| formula | symmetry | system | theory | remark | result |
|---|---|---|---|---|---|
| Na3LiTe2 | P-4m2 | - | PBEsol | without LO-TO splitting | highest-frequency Γ mode without LO–TO splitting 259 cm-1 |
| BCaN3Sr2 | P4/mmm, No. 123 | - | PBEsol | doubtful | mean clamped-ion dielectric constant 5.955; long-wavelength refractive index n_∞ averaged over polarisation directions 2.440 |
| In2O6SnZn | R3, No. 146 | +2.4% axial strain in the [0001] direction | PBEsol | doubtful | low-frequency dielectric constant 15.0 |
| GaSiTa4 | I422, No. 97 | - | MACE-MPA-0 (machine-learned potential) | - | ΔE_f -0.39 eV/atom |
| CsK2P | Fm-3m, No. 225 | - | PBEsol | - | lowest Γ-point phonon frequency excluding acoustic modes (imaginary reported as negative) 67.97 cm-1; birefringence Δn (n_e − n_o) 0.000 |
| Mo3Zn | Pm-3n, No. 223 | - | r2SCAN | - | electron-phonon coupling constant λ 0.646; electronic mean free path at T = 300 K 2.289 nm |
| Cu3Ta | Fm-3m, No. 225 | - | EAM (force field) | - | volume per atom 13.1 A^3/atom |
| NaSbSe2 | R-3m | +1.5% biaxial strain in the (11-20) plane | MS0 | - | elastic strain energy 2.551 meV/atom; mean in-plane stress σ_∥ (positive = tensile) 1.194 GPa |